[DFT-HSE06] carbon (Fd-3m, No. 227), B_C-Al_C pair, charge -1, spin 1/2, about C3v symmetry, nucleus: C with 4 C at 1.51 to 1.56 Å, 4.23 Å from the atom with the most spin, mean of 3 alike: A_iso(¹³C) = 3.30 MHz, dipolar ¹³C hyperfine coupling constant T (A∥ = a_iso + 2T) = 1.15 MHz, site spin magnetisation (Voronoi-cell integration) = 0.007 electrons, integrated s spin density inside the atomic PAW sphere = 0.001 electrons, p-projected spin magnetization within the atom's PAW sphere = 0.004 electrons
[DFT-HSE06] 4H-silicon carbide (P6_3mc, No. 186), Ti_Si-Sc_Si pair, 4H polytype, charge 0, spin 1/2, on the quasi-cubic site of Si and the quasi-cubic site of Si, about C1 symmetry, nucleus: C with 3 Si at 1.86 to 1.88 Å and 1 Sc at 2.17 Å, with the most spin: A_iso(¹³C) = 60.9 MHz, dipolar ¹³C hyperfine coupling constant T (A∥ = a_iso + 2T) = 54.2 MHz, site spin magnetisation (Voronoi-cell integration) = 0.572 electrons, integrated s spin density inside the atomic PAW sphere = 0.019 electrons, p-projected spin magnetization within the atom's PAW sphere = 0.306 electrons